Computed values

LAK predicts that Mo₃RuNi₂Si₃ in P3m1, #156 has a density of states N(E) averaged over approximately E_F ± 0.2 eV of 0.209 states/eV per atom.
LDA predicts that W2Re in Fmmm (+2% biaxial strain in the (001) plane, other dimensions held) has a density of states N(E) averaged over approximately E_F ± 0.2 eV of 0.809 states/eV per atom and a mean Fermi speed of 6.380 10⁵ m/s.